TlFeF4 in P4/mmm was studied in HSE06, where its calculated least direct gap equals 4.66 eV.

BiZnSeBr3 in P3m1 was studied in r2SCAN+rVV10, where its volume equals 28.3 Å³ per atom.

Within PBE, Sr3Tl2Ge in Cmcm is found to have an energy of formation of -0.46 eV per atom.

Within HSE06, LiLaO(OH)2 in P2_1, No. 4 is found to have a static permittivity of 10.6.

Within r2SCAN+rVV10, ThMgNi2Bi2 in P-4m2, No. 115 is found to have a net moment of 0.00 μB per atom.

Within r2SCAN, Li5Rh2AlSi2 in R3m, No. 160 is found to have an energy of formation of -0.52 eV per atom.

Within r2SCAN, Lu2Au2Sn in P4/mbm is found to have a net moment of 0.00 μB per atom.

Within r2SCAN, LiSrInN2 in P2/m is found to have an electron mass in the lightest direction of 0.15 mₑ, an electron mass in the heaviest direction of 0.24 mₑ, a density-of-states mass of the electrons of 0.17 mₑ, an electrons' distance to the next band at their edge of 1.92 eV, an electrons' least distance to the next band, among the states near their edge of 1.84 eV and a hole mass in the lightest direction of 0.34 mₑ.

Within r2SCAN, NaSbS2 in Cc, No. 9 is found to have an energy of formation of -0.79 eV per atom.

Within anisotropic Eliashberg theory in r2SCAN, LiCa2Si2 in P4/mbm, No. 127 is found to have a superconducting temperature by anisotropic Eliashberg theory in r2SCAN of 0.0 K.

Within r2SCAN, Pr2CuTl in Fm-3m is found to have a volume of 27.3 Å³ per atom.

Within r2SCAN, of the electrons alone, at long wavelengths, spinel CuIn5S8 is found to have a refractive index of 2.740 and a birefringence of 0.000.

Ra2LaI2Br5 in P2_1/m, No. 11 was studied in r2SCAN+rVV10, where its density equals 5.68 g/cm³, its energy above competing phases equals 50 meV/atom and its cohesive energy equals 4.06 eV/atom.

Within r2SCAN, SnAs3 in R-3m is found to have an energy of formation of -0.04 eV per atom.

Within r2SCAN, of the electrons alone, at long wavelengths, NaBa2Nb3O10 in I-4m2, No. 119 is found to have a refractive index of 2.071 and a birefringence of 0.241.

Within r2SCAN+rVV10, Mg2InTe2I3 in P3m1, No. 156 is found to have a volume of 34.4 Å³ per atom.